Simulation summary

[RPBE] NH on the bare copper (111) surface, coverage 1.14 × 10¹⁴ cm⁻², molecular state: d_min(N_ads-Cu_surf) = 1.92 Å